Calculated properties

[transition-state theory on r2SCAN+rVV10] a-Y2Si2O7, reaction Si-O + NH3 → Si-NH2 + H-O of one molecule with one Si-O bond, at one 1.61 Å bond picked for a low transition state, with the attacked Si bonded to 4 O, and the leaving O to 1 Si and 2 Y at angles of 120° and 130° to the bond (remark: not checked against measurements; a learned potential made the glass; other bonds change too; the search is unsure in glasses with a metal; rough, as the saddle's unstable mode wasn't resolved; the attacked bond doesn't fully break; a higher saddle may lie on the way; no tunnelling or back reaction): log10 of the rate per bond in s⁻¹ (in equilibrium with the gas at 1 bar, 400 °C) = -1.1, log10 of the rate per bond in s⁻¹ (in equilibrium with the gas at 1 bar, 900 °C) = 1.4
[transition-state theory on r2SCAN+rVV10] a-Na2Si2O5, reaction Na-O + H2 → Na-H + H-O of one molecule with one Na-O bond, at one 2.24 Å bond picked as typical, with the attacked Na bonded to 5 O, and the leaving O to 1 Si and 3 Na at angles of 86°, 116° and 120° to the bond (remark: not checked against measurements; a learned potential made the glass; other bonds change too; the search is unsure in glasses with a metal; rough, as the saddle's unstable mode wasn't resolved; the attacked bond doesn't fully break; includes a lasting rearrangement of the glass; no tunnelling or back reaction): log10 of the rate per bond in s⁻¹ (in equilibrium with the gas at 1 bar, 400 °C) = -5.6, log10 of the rate per bond in s⁻¹ (in equilibrium with the gas at 1 bar, 900 °C) = -0.5
[transition-state theory on r2SCAN+rVV10] a-LaAlO3, reaction Al-O + NH3 → Al-NH2 + H-O of one molecule with one Al-O bond, at one 1.79 Å bond picked as typical, with the attacked Al bonded to 4 O, and the leaving O to 2 Al and 1 La at angles of 93° and 126° to the bond (remark: not checked against measurements; a learned potential made the glass; other bonds change too; may be several orders of magnitude too high; the search is unsure in glasses with a metal; the attacked bond doesn't fully break; includes a lasting rearrangement of the glass; no tunnelling or back reaction): log10 of the rate per bond in s⁻¹ (in equilibrium with the gas at 1 bar, 25 °C) = -32.0
[transition-state theory on r2SCAN+rVV10] a-MgSiO3, reaction Mg-O + NH3 → Mg-NH2 + H-O of one molecule with one Mg-O bond, at one 2.19 Å bond picked as typical, with the attacked Mg bonded to 6 O, and the leaving O to 1 Si and 3 Mg at angles of 90°, 90° and 99° to the bond (remark: not checked against measurements; a learned potential made the glass; other bonds change too; may be several orders of magnitude too high; the search is unsure in glasses with a metal; leaves out any barrier to the bond's final parting; a higher saddle may lie on the way; no tunnelling or back reaction): log10 of the rate per bond in s⁻¹ (in equilibrium with the gas at 1 bar, 25 °C) = -33.3
[transition-state theory on r2SCAN+rVV10] amorphous Al3O3N, reaction Al-N + NH3 → Al-NH2 + H-N of one molecule with one Al-N bond, at one 1.88 Å bond picked for a low transition state and for a low product, with the attacked Al bonded to 4 O and 1 N, and the leaving N to 4 Al at angles of 89°, 109° and 110° to the bond (remark: not checked against measurements; a learned potential made the glass; other bonds change too; the search is unsure in glasses with a metal; the attacked bond doesn't fully break; no tunnelling or back reaction): log10 of the rate per bond in s⁻¹ (in equilibrium with the gas at 1 bar, 400 °C) = -5.1, log10 of the rate per bond in s⁻¹ (in equilibrium with the gas at 1 bar, 900 °C) = -1.0
[transition-state theory on r2SCAN+rVV10] amorphous ZrSiO4, reaction Si-O + NH3 → Si-NH2 + H-O of one molecule with one Si-O bond, at one 1.68 Å bond picked as typical, with the attacked Si bonded to 4 O, and the leaving O to 2 Si and 1 Zr at angles of 87° and 123° to the bond (remark: not checked against measurements; a learned potential made the glass; other bonds change too; the search is unsure in glasses with a metal; the highest of 3 saddles; rough, as the saddle's unstable mode wasn't resolved; a higher saddle may lie on the way; no tunnelling or back reaction): log10 of the rate per bond in s⁻¹ (in equilibrium with the gas at 1 bar, 400 °C) = -13.1, log10 of the rate per bond in s⁻¹ (in equilibrium with the gas at 1 bar, 900 °C) = -5.5
[transition-state theory on r2SCAN+rVV10] a-Si2N2O, reaction Si-N + CH3OH → Si-OCH3 + H-N of one molecule with one Si-N bond, at one 1.69 Å bond picked as typical, with the attacked Si bonded to 1 O and 3 N, and the leaving N to 3 Si at angles of 90° and 156° to the bond (remark: not checked against measurements; a learned potential made the glass; other bonds change too; the attacked bond doesn't fully break; no tunnelling or back reaction): log10 of the rate per bond in s⁻¹ (in equilibrium with the gas at 1 bar, 400 °C) = -21.7, log10 of the rate per bond in s⁻¹ (in equilibrium with the gas at 1 bar, 900 °C) = -11.2
[transition-state theory on r2SCAN+rVV10] a-Ga2O3, reaction Ga-O + NH3 → Ga-NH2 + H-O of one molecule with one Ga-O bond, at one 1.79 Å bond picked for a low transition state and for a low product, with the attacked Ga bonded to 4 O, and the leaving O to 2 Ga at an angle of 103° to the bond (remark: not checked against measurements; a learned potential made the glass; other bonds change too; the search is unsure in glasses with a metal; rough, as the saddle's unstable mode wasn't resolved; the attacked bond doesn't fully break; includes a lasting rearrangement of the glass; no tunnelling or back reaction): log10 of the rate per bond in s⁻¹ (in equilibrium with the gas at 1 bar, 400 °C) = 6.8, log10 of the rate per bond in s⁻¹ (in equilibrium with the gas at 1 bar, 900 °C) = 6.4